Simulation summary

Calculations on MAB phase AlB₂Mn₂ with time-dependent LDA yield a main peak position of the TDDFT energy-loss function of 22.8 eV.
Calculations on Cs₂Se₄Si (space group No. 12) with time-dependent r²SCAN yield a main peak position of the TDDFT energy-loss function of 20.0 eV.
Calculations on B₂MnTi₂ (space group No. 127) with time-dependent r²SCAN yield a main peak position of the TDDFT energy-loss function of 22.8 eV.
With time-dependent r²SCAN, we obtain for La₃NiSi₃ (space group No. 44) a main peak position of the TDDFT energy-loss function of 14.2 eV.
Calculations on BrGdMoO₄ (space group No. 2) with time-dependent r²SCAN yield a main peak position of the TDDFT energy-loss function of 18.4 eV.
Calculations on MnMoZr (space group No. 74) with time-dependent r²SCAN yield a main peak position of the TDDFT energy-loss function of 20.2 eV.
Calculations on FeSi-type RuSi with time-dependent r²SCAN yield a main peak position of the TDDFT energy-loss function of 24.0 eV.
Calculations on AlSnV₆ (space group No. 200) with time-dependent LDA yield a main peak position of the TDDFT energy-loss function of 18.7 eV.
With time-dependent r²SCAN, we obtain for Ru₂Sc₇Te₂ (space group No. 44) a main peak position of the TDDFT energy-loss function of 16.0 eV.
Calculations on ordered Ga₀.₂₅Al₀.₇₅P (space group No. 215) with time-dependent r²SCAN yield a main peak position of the TDDFT energy-loss function of 16.6 eV.
Calculations on C₂Cl₅Y₄ (space group No. 71) with time-dependent r²SCAN yield a main peak position of the TDDFT energy-loss function of 20.2 eV.
With time-dependent r²SCAN, we obtain for B₂Ir₃Sr (space group No. 191) a main peak position of the TDDFT energy-loss function of 30.9 eV.
Calculations on Al₄AuErGe₂ (space group No. 166) with time-dependent r²SCAN yield a main peak position of the TDDFT energy-loss function of 16.0 eV.
With time-dependent r²SCAN, we obtain for CuFe₂O₁₂V₃ (space group No. 2) a main peak position of the TDDFT energy-loss function of 23.2 eV.
With time-dependent r²SCAN, we obtain for BC₄LiN₄ (space group No. 215) a main peak position of the TDDFT energy-loss function of 19.5 eV.
Calculations on CrPRu (space group No. 62) with time-dependent r²SCAN yield a main peak position of the TDDFT energy-loss function of 24.1 eV.